First-principles data

We ran ωB97X-D3(BJ) on gaseous MoO2Cl(NEt2) (name: chloro(diethylamido)dioxomolybdenum) and found that its angle between the Mo–N and Mo–O bonds is 108 deg and its O–Mo–O valence angle is 112 deg.